DFT results

According to PBE+U, CoMnO(AsO4) [No. 15] has a largest atomic moment of 3.52 μB, a magnetisation of 0.83 T and a lead of parallel spins over the best other order of 7 meV per magnetic atom.
According to r²SCAN+U, Co3Fe8O16 [No. 10] has a largest atomic moment of 3.96 μB, a magnetisation of 0.60 T and a lead of parallel spins over the best other order of -249.2 meV per magnetic atom.
According to r²SCAN, La2Pd6Ge [No. 225] has a volume of 19 Å³/atom.
At the r²SCAN level, AlVO3 [R-3] shows a net magnetic moment of 0.0 μB/atom.